Simulation summary

We ran r2SCAN molecular dynamics on the recoil ejection of P from the surface of pristine GaP(110) (kick along the outward normal to the P atom, which has 3 P-Ga bonds to the surface and lies 0.01 Å below the highest atom, 1.25 nm² cell at 0 K, one trajectory after a recoil of 8.15 eV) and found that its phosphorus height increase Δh at 7.69 fs is 0.54 Å, its phosphorus height increase Δh at 16.18 fs is 1.07 Å, its phosphorus height increase Δh at 24.52 fs is 1.51 Å, its phosphorus height increase Δh at 36.72 fs is 2.02 Å, its phosphorus height increase Δh at 51.26 fs is 2.52 Å and its phosphorus height increase Δh at 70.74 fs is 3.06 Å.